Simulation summary

- Pd3NiZn2 in Cmmm: HSE06 (remark: doubtful: it includes the strain energy of another functional's geometry) formation energy -0.58 eV per atom